DFT results

SnF3 (R-3)
functional: PET-OMat, on slabs that it relaxed and DFT didn't
weighted surface energy of the Wulff shape (slabs relaxed by MLIP only): 0.15 J/m^2
fraction of the equilibrium crystal shape covered by its dominant {hkl} family, from slabs relaxed only with a machine-learning potential: 100 %
equilibrium morphology flatness (slabs optimized with a machine-learning force field alone): 1
elongation of the equilibrium crystal shape from slabs relaxed only with a machine-learning interatomic potential: 1.16
sphericity of the equilibrium crystal shape (MLIP-only slab relaxation): 0.80

rhombohedral UCaO4
functional: PET-OMat, on slabs that it relaxed and DFT didn't
weighted surface energy of the Wulff shape (slabs relaxed by MLIP only): 0.56 J/m^2
fraction of the equilibrium crystal shape covered by its dominant {hkl} family, from slabs relaxed only with a machine-learning potential: 99 %
equilibrium morphology flatness (slabs optimized with a machine-learning force field alone): 1
elongation of the equilibrium crystal shape from slabs relaxed only with a machine-learning interatomic potential: 1.81
sphericity of the equilibrium crystal shape (MLIP-only slab relaxation): 0.77

calcite-type AlBO3, face: (0 0 1)
functional: PET-OMat, on slabs that it relaxed and DFT didn't
weighted surface energy of the Wulff shape (slabs relaxed by MLIP only): 0.88 J/m^2
fraction of the equilibrium crystal shape covered by its dominant {hkl} family, from slabs relaxed only with a machine-learning potential: 85 %
equilibrium morphology flatness (slabs optimized with a machine-learning force field alone): 1.48
elongation of the equilibrium crystal shape from slabs relaxed only with a machine-learning interatomic potential: 1
sphericity of the equilibrium crystal shape (MLIP-only slab relaxation): 0.84
{001} area fraction of the Wulff shape (slabs relaxed by MLIP only): 0.0 %

InTi2B2 (P-6m2, #187), face: (0 0 1)
functional: PET-OMat, on slabs that it relaxed and DFT didn't
weighted surface energy of the Wulff shape (slabs relaxed by MLIP only): 1.72 J/m^2
fraction of the equilibrium crystal shape covered by its dominant {hkl} family, from slabs relaxed only with a machine-learning potential: 32 %
equilibrium morphology flatness (slabs optimized with a machine-learning force field alone): 1.5
elongation of the equilibrium crystal shape from slabs relaxed only with a machine-learning interatomic potential: 1
sphericity of the equilibrium crystal shape (MLIP-only slab relaxation): 0.92
{001} area fraction of the Wulff shape (slabs relaxed by MLIP only): 32 %

ordered Ba0.5Sr0.5O (P4/nmm, #129)
functional: PET-OMat, on slabs that it relaxed and DFT didn't
weighted surface energy of the Wulff shape (slabs relaxed by MLIP only): 0.30 J/m^2
fraction of the equilibrium crystal shape covered by its dominant {hkl} family, from slabs relaxed only with a machine-learning potential: 45 %
equilibrium morphology flatness (slabs optimized with a machine-learning force field alone): 1.6
elongation of the equilibrium crystal shape from slabs relaxed only with a machine-learning interatomic potential: 1
sphericity of the equilibrium crystal shape (MLIP-only slab relaxation): 0.80

GdBC (P-6m2, #187), face: (0 0 1)
functional: PET-OMat, on slabs that it relaxed and DFT didn't
weighted surface energy of the Wulff shape (slabs relaxed by MLIP only): 0.68 J/m^2
fraction of the equilibrium crystal shape covered by its dominant {hkl} family, from slabs relaxed only with a machine-learning potential: 56 %
equilibrium morphology flatness (slabs optimized with a machine-learning force field alone): 1
elongation of the equilibrium crystal shape from slabs relaxed only with a machine-learning interatomic potential: 1.87
sphericity of the equilibrium crystal shape (MLIP-only slab relaxation): 0.89
{001} area fraction of the Wulff shape (slabs relaxed by MLIP only): 12 %